Calculated properties

PNO (I212121), -3% biaxial strain in the (010) plane; r2SCAN meta-GGA; energy relative to the unstrained cell 16.11 meV/atom; mean in-plane stress, positive in tension -6.637 GPa
Mg2GeO4 (Imma, no. 74), +2% strain along the [001] axis, no transverse cell relaxation; DFT (PBEsol); energy relative to the unstrained cell 2.827 meV/atom; uniaxial stress, positive in tension 4.281 GPa
beta-PbO2 (P42/mnm), +2.4% biaxial strain in the (100) plane; r2SCAN meta-GGA; energy relative to the unstrained cell 7.695 meV/atom; mean in-plane stress, positive in tension 3.636 GPa
Y2H2SeS3 (Pm, no. 6), -0.75% [010] uniaxial strain; PET-OMat-S+D3(BJ) (machine-learned potential); energy relative to the unstrained cell 0.260 meV/atom; uniaxial stress, positive in tension -0.530 GPa
Pb2SnS3 (Immm, no. 71), +1% (010) biaxial strain; SG4; energy relative to the unstrained cell 2.356 meV/atom; mean in-plane stress, positive in tension 1.544 GPa
Zr3GeO8 (I-42m, no. 121), +1% (110) biaxial strain; rigid-ion Morse (force field); energy relative to the unstrained cell 2.183 meV/atom; mean in-plane stress, positive in tension 3.061 GPa
IrIn2 (C2/m, no. 12), +3% (001) biaxial strain; MACE-MPA-0 (machine-learned potential); energy relative to the unstrained cell 11.34 meV/atom; mean in-plane stress, positive in tension 2.766 GPa
K3In2Br5 (I4/mmm), +1.12% shear strain between [110] and [001]; DFT (PBEsol); energy relative to the unstrained cell 0.050 meV/atom; shear stress 0.041 GPa
Al7As2Sb5 (R3m), +2% uniaxial strain along [11-20]; DFT (PBEsol); energy relative to the unstrained cell 2.697 meV/atom; uniaxial stress, positive in tension 1.568 GPa
YGaAl2N4 (Pmm2), +3.6% uniaxial strain along [010], other dimensions held; DFT (PBEsol); energy relative to the unstrained cell 13.44 meV/atom; uniaxial stress, positive in tension 9.446 GPa
Pb4CdSTe4 (R-3m, no. 166), +0.8% (0001) biaxial strain; PET-OMAD-S (machine-learned potential); energy relative to the unstrained cell 0.446 meV/atom; mean in-plane stress, positive in tension 0.333 GPa
GaAl4N2P3 (I-4m2), -3.6% biaxial strain in the (001) plane; r2SCAN meta-GGA; energy relative to the unstrained cell 24.12 meV/atom; mean in-plane stress, positive in tension -6.996 GPa
GaBNAs (P-6m2, no. 187), -3% (0001) biaxial strain; r2SCAN+D3(BJ); energy relative to the unstrained cell 54.87 meV/atom; mean in-plane stress, positive in tension -19.48 GPa
TiGeO4 (I-4m2), -2.4% biaxial strain in the (001) plane; DFT (PBEsol); energy relative to the unstrained cell 12.37 meV/atom; mean in-plane stress, positive in tension -7.463 GPa
BC8 Si, +0.5% (111) biaxial strain; MS1; energy relative to the unstrained cell 0.608 meV/atom; mean in-plane stress, positive in tension 1.080 GPa
ordered GaSe0.5S0.5 (R3m, no. 160), +1% (0001) biaxial strain; PET-OMAD-S+D3(BJ) (machine-learned potential); energy relative to the unstrained cell 1.667 meV/atom; mean in-plane stress, positive in tension 1.256 GPa
GaBiO4 (Cmmm, no. 65), [100]–[001] shear strain: +4.5%; SCAN; energy relative to the unstrained cell 4.840 meV/atom; shear stress 2.944 GPa
ordered SrTa0.5Nb0.5F7 (Pm, no. 6), -0.75% (001) biaxial strain; PET-OMAD-S+D3(BJ) (machine-learned potential); energy relative to the unstrained cell 0.461 meV/atom; mean in-plane stress, positive in tension -0.792 GPa
KGeO6I (P312, no. 149), +2.4% strain along the [1-100] axis, no transverse cell relaxation; DFT (PBEsol); energy relative to the unstrained cell 4.841 meV/atom; uniaxial stress, positive in tension 4.312 GPa
delafossite YCuO2 (R-3m), -2% biaxial strain in the (11-20) plane; MACE-MPA-0 (machine-learned potential); energy relative to the unstrained cell 9.232 meV/atom; mean in-plane stress, positive in tension -4.677 GPa
ordered Sn0.125Si0.875 (R3m, no. 160), -3% biaxial strain in (0001), no Poisson relaxation; r2SCAN meta-GGA; energy relative to the unstrained cell 26.98 meV/atom; mean in-plane stress, positive in tension -6.910 GPa
Mg2Si (Fm-3m, no. 225), -3.6% strain along the [001] axis, no transverse cell relaxation; r2SCAN meta-GGA; energy relative to the unstrained cell 11.62 meV/atom; uniaxial stress, positive in tension -5.020 GPa
MgInAlO4 (R3m, no. 160), +2% strain along the [0001] axis, no transverse cell relaxation; MACE-MPA-0 (machine-learned potential); energy relative to the unstrained cell 3.610 meV/atom; uniaxial stress, positive in tension 4.931 GPa
ordered In0.25Ga0.75Te0.5S0.5 (P3m1, no. 156), [1-100]–[11-20] shear strain: +2.25%; PET-MAD-S 1.6+D3(BJ) (machine-learned potential); energy relative to the unstrained cell 1.014 meV/atom; shear stress 0.579 GPa